Computed values

* amorphous Ga-Zn mixed oxide with a molar Ga-to-Zn ratio of 2:1, Ga atom (neighbours O at 1.83, 1.84, 1.88 and 1.92 Å; nearest metal Ga at 3.09 Å; 2.63 Å from the defect) at an O vacancy (charge +2; the missing O was bonded to 2 Ga and 1 Zn; nearest metals Ga at 2.3 Å, Ga at 2.5 Å, Ga at 2.6 Å, Zn at 3.1 Å and Ga at 3.4 Å): HSE06 ΔSCF on r²SCAN geometries (remark: not checked against measurements; a learned potential made the glass; without the cell's charged background, about 0.2 eV higher per unit of positive charge) gallium 2p core-level binding energy minus its mean value in the film without defects 0.50 eV